First-principles data

[LAK on r²SCAN geometries] amorphous In-Ga-Zn-O (In:Ga:Zn = 4:2:3), Ga atom (bonded to 4 O; 3.68 Å from the defect) at an O vacancy holding one H (charge -1; as H on metal; the missing O was bonded to 3 In; nearest metals In at 1.4 Å, In at 2.1 Å, In at 2.3 Å, Zn at 2.9 Å and Zn at 3.3 Å) (remark: such values missed their lab check; a learned potential made the glass; it may ionize in a larger cell; metals trap two of the electrons, and in HSE06 such forms are almost never as stable as charge +1; the sign means little, as η is near 1): ⁷¹Ga NMR quadrupolar coupling parameter C_Q = 15.9 MHz
[r²SCAN with semicore states] non-crystalline In-Ga oxide of metal composition In:Ga = 2:1, Ga atom (bonded to 4 O at 1.83 to 1.86 Å), defect-free, melt-quenched sample 2 (remark: such values missed their lab check; a learned potential made the glass): ⁷¹Ga NMR quadrupolar coupling parameter C_Q = -13.3 MHz
[r2SCAN meta-GGA] amorphous In-Ga-Zn-O (In:Ga:Zn = 2:2:1), Ga atom (bonded to 6 O; 3.55 Å from the defect) at interstitial H (charge -1; as H on metal; nearest metals Zn at 1.8 Å, In at 1.8 Å, Ga at 2.5 Å, Ga at 3.1 Å and In at 3.2 Å) (remark: such values missed their lab check; a learned potential made the glass; usually not the lowest form at this charge): ⁷¹Ga NMR quadrupolar coupling parameter C_Q = -22.7 MHz, quadrupolar asymmetry parameter ηQ = 0.18
[LAK on r²SCAN geometries] low-density a-InGaZnO4 model with ρ = 5.53 g·cm⁻³, Ga atom (bonded to 4 O; 3.08 Å from the defect) at interstitial H (charge -1; as H on metal; nearest metals Zn at 1.7 Å, Ga at 1.8 Å, Zn at 2.2 Å, Ga at 2.9 Å and Ga at 3.1 Å) (remark: such values missed their lab check; a learned potential made the glass; usually not the lowest form at this charge): ⁷¹Ga NMR quadrupolar coupling parameter C_Q = 18.3 MHz
[LAK on r²SCAN geometries] amorphous In-Ga-Zn oxide (In:Ga:Zn = 1:3:2), Ga atom (bonded to 4 O; 2.93 Å from the defect) at interstitial H (charge -1; as H on metal; nearest metals Ga at 1.6 Å, Zn at 2.0 Å, Ga at 2.6 Å, Ga at 2.9 Å and Ga at 3.0 Å) (remark: such values missed their lab check; a learned potential made the glass; usually not the lowest form at this charge): ⁷¹Ga NMR quadrupolar coupling parameter C_Q = 17.8 MHz
[LAK on r²SCAN geometries] amorphous In-Ga-Zn-O (In:Ga:Zn = 2:1:2), Ga atom (bonded to 4 O; 2.49 Å from the defect) at interstitial H (charge -1; as a hydroxyl; nearest metals Zn at 2.4 Å, Ga at 2.5 Å, Ga at 2.6 Å, In at 2.8 Å and Ga at 2.8 Å) (remark: such values missed their lab check; a learned potential made the glass; the structure isn't a minimum in HSE06; it may ionize in a larger cell; metals trap two of the electrons, and in HSE06 such forms are almost never as stable as charge +1; includes a lasting rearrangement of the glass): ⁷¹Ga NMR quadrupolar coupling parameter C_Q = -12.6 MHz
[HSE06 on r²SCAN geometries] amorphous In-Ga-Zn-O (In:Ga:Zn = 2:3:1), Ga atom (bonded to 5 O; to 4 O without the defect; 3.61 Å from the defect) at interstitial H (charge +1; as a hydroxyl; nearest metals Ga at 2.4 Å, Ga at 2.5 Å, Ga at 2.8 Å, Ga at 2.8 Å and In at 3.2 Å) (remark: such values missed their lab check; a learned potential made the glass): ⁷¹Ga NMR quadrupolar coupling parameter C_Q = -24.4 MHz
[HSE06 on r²SCAN geometries] non-crystalline In-Ga oxide of metal composition In:Ga = 1:1, Ga atom (bonded to 4 O at 1.81 to 1.89 Å) (the higher in coupling of 2 such), defect-free, melt-quenched sample 2 (remark: such values missed their lab check; a learned potential made the glass): ⁷¹Ga NMR quadrupolar coupling parameter C_Q = 22.3 MHz
[HSE06 on r²SCAN geometries] non-crystalline In-Ga oxide of metal composition In:Ga = 1:2, Ga atom (bonded to 5 O; 2.33 Å from the defect) at interstitial H (charge -1; as a hydroxyl; nearest metals Ga at 2.3 Å, Ga at 2.6 Å, Ga at 2.7 Å, In at 2.8 Å and Ga at 3.1 Å) (remark: such values missed their lab check; a learned potential made the glass; metals trap two of the electrons, and in HSE06 such forms are almost never as stable as charge +1; includes a lasting rearrangement of the glass): ⁷¹Ga NMR quadrupolar coupling parameter C_Q = 27.2 MHz
[r²SCAN with semicore states] amorphous form of Ga2O3, Ga atom (bonded to 4 O at 1.80 to 1.85 Å) (the higher in coupling of 2 such), defect-free, melt-quenched sample 4 (remark: such values missed their lab check; a learned potential made the glass): ⁷¹Ga NMR quadrupolar coupling parameter C_Q = 10.4 MHz
[LAK on r²SCAN geometries] non-crystalline In-Ga oxide of metal composition In:Ga = 1:5, Ga atom (bonded to 5 O; 3.49 Å from the defect) at interstitial H (charge +1; as a hydroxyl; nearest metals Ga at 2.3 Å, Ga at 2.6 Å, Ga at 2.6 Å, Ga at 2.7 Å and Ga at 2.9 Å) (remark: such values missed their lab check; a learned potential made the glass): ⁷¹Ga NMR quadrupolar coupling parameter C_Q = 9.6 MHz
[r2SCAN meta-GGA] amorphous In-Ga-Zn-O (In:Ga:Zn = 1:1:2), Ga atom (bonded to 4 O; 3.86 Å from the defect) at interstitial H (charge -1; as H on metal; nearest metals In at 1.8 Å, In at 1.9 Å, Zn at 2.2 Å, Zn at 2.9 Å and Zn at 3.2 Å) (remark: such values missed their lab check; a learned potential made the glass; usually not the lowest form at this charge; includes a lasting rearrangement of the glass): ⁷¹Ga NMR quadrupolar coupling parameter C_Q = -14.8 MHz, quadrupolar asymmetry parameter ηQ = 0.26
[LAK on r²SCAN geometries] amorphous In-Ga-Zn-O (In:Ga:Zn = 1:2:1), Ga atom (bonded to 4 O; 2.77 Å from the defect) at interstitial H (charge +1; as a hydroxyl; nearest metals Zn at 2.4 Å, Ga at 2.4 Å, In at 2.4 Å, Ga at 2.8 Å and In at 2.8 Å) (remark: such values missed their lab check; a learned potential made the glass): ⁷¹Ga NMR quadrupolar coupling parameter C_Q = -11.8 MHz
[r2SCAN meta-GGA] non-crystalline Ga-Zn oxide of metal composition Ga:Zn = 5:1, Ga atom (bonded to 4 O; to 5 O without the defect; 2.22 Å from the defect) at an O vacancy holding two H (charge +2; as one H on metal and a hydroxyl; the missing O was bonded to 3 Ga; nearest metals Ga at 1.8 Å, Ga at 1.9 Å, Ga at 2.2 Å, Ga at 3.4 Å and Ga at 3.7 Å) (remark: such values missed their lab check; a learned potential made the glass): ⁷¹Ga NMR quadrupolar coupling parameter C_Q = 23.3 MHz, quadrupolar asymmetry parameter ηQ = 0.78